Compound	Case	Functional	Remark	Result
O vacancy with 2 H added, near the interface between amorphous HfO2 and the amorphous SiO2 beneath it (model 2)	d_int = 1.0 Å (in a-HfO2, from interface #1)	HSE	one site in one model; not checked against measurements	energy released on binding 2 free H atoms at constant charge +1 4.00 eV; energy released on binding 2 free H atoms at constant charge 0 6.11 eV; binding energy of 2 H relative to free atoms (positive = bound), with the Fermi level at the conduction band minimum of amorphous HfO2 6.11 eV
an As vacancy with added 2 H near the interface of Al2O3 on As-terminated GaAs(001)	0.7 Å into the GaAs from interface 1, the upper As-terminated (001) face of GaAs against Al2O3	HISS	one site in one model; the defect moves or rebonds away from this site; includes a wider rearrangement of the stack; not checked against measurements	energy released on binding 2 free H atoms at constant charge +1 6.21 eV; energy released on binding 2 free H atoms at constant charge 0 5.29 eV; energy gained on binding 2 isolated hydrogen atoms, Fermi level at the VBM of GaAs 6.21 eV